Calculated properties

We ran GGA-PBEsol on Al6InZn3 (space group P1) and found that its enthalpy of formation is 0.07 eV atom⁻¹. We ran GGA-PBEsol on Co2HfSi (space group P4/mmm) and found that its enthalpy of formation is -0.51 eV atom⁻¹. When Y3C2I (space group P-3m1) is calculated with MACE-MPA-0 (machine-learned potential), the enthalpy of formation is -0.71 eV atom⁻¹. We ran PET-OMat-S (machine-learned potential) on a sheet of Hf2Te3S3 (space group Pm) (1 layer) (remark: doubtful: it includes the strain energy of another functional's geometry) and found that its enthalpy of formation is -0.85 eV atom⁻¹.